| Crystal | Space group | System | Method | Result |
|---|---|---|---|---|
| cubic Ag₃PSe₄ | P-43m, no. 215 | at the lattice parameters of Ag₃PS₄ | r²SCAN | average nearest-neighbor distance 2.301 angstrom; mean distance between the Se site and its first-shell neighbors 2.178 angstrom |
| tetragonal GeTi₂C₂Sn | I-4m2, no. 119 | at the lattice parameters of GeSi₂C₂Sn | r²SCAN | average nearest-neighbor distance 2.081 angstrom; average of the 2 shortest interatomic distances from the Ti site 1.993 angstrom |
| tetragonal VRh | P4/mmm, no. 123 | +2% uniaxial deformation along [100], cell otherwise fixed | r²SCAN | average nearest-neighbor distance 2.656 angstrom; shortest V–neighbor distance in the first coordination shell 2.656 angstrom; longest V–neighbour distance in the first coordination sphere 2.774 angstrom |
| orthorhombic Zr₃Ni₃Al₂Ga | Amm2, no. 38 | at the lattice parameters of Zr₃Pt₃Al₂Ga | GGA-PBEsol | average nearest-neighbor distance 2.652 angstrom; average of the 9 shortest interatomic distances from the Ni site 2.729 angstrom |
| cubic IrRu₇ | Fm-3m, no. 225 | +1.5% shear deformation between [110] and [001] | r²SCAN | average nearest-neighbor distance 2.671 angstrom; shortest Ir–neighbor distance in the first coordination shell 2.671 angstrom; longest Ir–neighbour distance in the first coordination sphere 2.699 angstrom |
| monoclinic Mn₆Fe₃Co₂Ni | Cm, no. 8 | (001)-plane biaxial strain: +1.5%, cell clamped out of plane | r²SCAN | average nearest-neighbor distance 2.399 angstrom; shortest Ni–neighbor distance in the first coordination shell 2.433 angstrom; longest Ni–neighbour distance in the first coordination sphere 2.491 angstrom |
| tetragonal MoPt₄ | I4/m, no. 87 | (001)-plane biaxial strain: +2.4%, cell clamped out of plane | r²SCAN | average nearest-neighbor distance 2.774 angstrom; shortest Mo–neighbor distance in the first coordination shell 2.786 angstrom; longest Mo–neighbour distance in the first coordination sphere 2.864 angstrom |
| hanawaltite (Hg₇O₃Cl₂) | - | (001)-plane biaxial strain: +2%, cell clamped out of plane | HSE | average nearest-neighbor distance 2.249 angstrom; shortest O–neighbor distance in the first coordination shell 2.034 angstrom; longest O–neighbour distance in the first coordination sphere 2.274 angstrom |